Formula  System  Functional  Remark  E_bind(H) referenced to H interstitial 4.9 Å deep in GaN, E_F at valence-band maximum of GaN, positive for binding [eV]  ΔE_b (positive if bound) with respect to H_i 4.9 Å deep in the GaN, E_F at midgap(GaN) [eV]  ΔE_b (positive if bound) with respect to H_i 4.9 Å deep in the GaN, E_F = E_CBM(GaN) [eV]
interfacial N dangling bond backed by three Ga, with H added, in Si3N4 on the polar faces of GaN  1.0 Å from the Si3N4/N-face GaN(000-1) interface (interface 2), on the GaN side  hybrid DFT (HSE06)  one site in one model; a lower structure may be missing; not checked against measurements  1.03  2.40  2.40